Within GGA-PBEsol, Cl4 Li1 Na3 (#221) (remark: doubtful: the cell and its end members may not have kept one structure) is found to have an energy of mixing from LiCl and NaCl in the Fm-3m structure of 26.74 meV/atom.